compound & symmetry & case & functional & remark & calculated band gap [eV] & experiment \\
\hline
SrMgAgAl2 & Imm2 & (010) surface, 4.5 Å film & HSE12s & - & 0.0 & - \\
Cs2CaCl4 & I4/mmm & - & HSE06 & - & 6.4 & - \\
SrNiAs2 & Cmcm & - & PBEsol & - & 0.0 & - \\
Mo5S6Se4 & Cm & sheet, 1 layer & HISS & - & 2.1 & - \\
LuBiO3 & Pnma & (100) surface, 6.1 Å film & r2SCAN & - & 2.9 & - \\
Ti4PtZn & - & (101)-cut slab, about 9 Å thick, with Nb for the outermost Ti & HSE06 & - & 0.0 & - \\
YMoO3 & Pnma & (100) surface, 11.8 Å film & HSE06 & not the ground state & 1.2 & - \\
Mo3Cr & P4/mmm & (110) surface, 4.3 Å film & HSE06 & - & 0.0 & - \\
CuCoS2 & - & (11-20)-cut slab, about 12 Å thick (on the ordered crystal's own axes), with Zn for the outermost Co & HSEsol & - & 0.0 & - \\
MnFe2Pt2Ni & P4/mmm & (110) surface, 3.8 Å film & vdW-DF2 & not the ground state & 0.0 & - \\
LaAg2Si2 & I4/mmm & (100) surface, 8.5 Å film & HSE06 & - & 0.0 & - \\
V3C & Pnma & (010) surface, 13.1 Å film & HISS & - & 0.0 & - \\
Pt2AuZn6 & C2/m & - & HSE06 & - & 0.0 & - \\
HfTi2Al4 & I4/mmm & (101) surface, 12.4 Å film & PBEsol & - & 0.0 & - \\
NbW4Mo2 & Fmm2 & (100) surface, 7.9 Å film & r2SCAN & - & 0.0 & - \\
Sc2Pt10SiGe & I4/mmm & - & HSE06 & - & 0.0 & - \\
Al2O3 & P6_3/mmc & (10-10) surface, 7.8 Å film & r2SCAN & - & 3.5 & bulk Al2O3 (phase not stated): band gap = 8.8 eV \\
CdZn2STe2 & Imm2 & (010) surface, 12.8 Å film & r2SCAN & - & 1.4 & - \\
Ir8Mg5CdSi2 & Amm2 & - & r²SCAN+SOC & - & 0.0 & - \\
Ti2CoIrAs2 & P-4m2 & - & DSH & - & 1.0 & - \\
YPtGa4 & Cmcm & (110) surface, 12.2 Å film & HSE06 & - & 0.0 & - \\
LaCu2F6 & C2/m & (110) surface, 3.7 Å film & r²SCAN+D4 & - & 0.2 & - \\
LaRuCo2 & R3m & (11-20) surface, 6.2 Å film & HSE06 & - & 0.0 & - \\
ZrTaC2 & P4/nmm & - & MS1 & - & 0.0 & - \\
Sc2InN3 & C2/c & - & r²SCAN+rVV10 & - & 1.7 & - \\
Sc4Au3Sn & R-3m & (10-10) surface, 4.2 Å film & r2SCAN & - & 0.0 & - \\
HfGaAl & P4/nmm & (100) surface, 7.7 Å film & HSE06 & - & 0.0 & - \\
TaSn3S6Se2 & Pm & - & HSE06 & - & 0.0 & - \\
Mg3HfTiMnN6 & C2 & - & r2SCAN & - & 0.8 & - \\
Ag5F4Br & I4/m & (100) surface, 7.8 Å film & HSE06 & doubtful: the cells may differ in a second way, such as a distortion that only some of them made, so their differences needn't come from the stated change & 2.1 & - \\
Co2PtCu2 & Immm & - & PBEsol & - & 0.0 & - \\
RbAuS2 & P4/mbm & (100) surface, 15.3 Å film & r2SCAN & - & 1.1 & - \\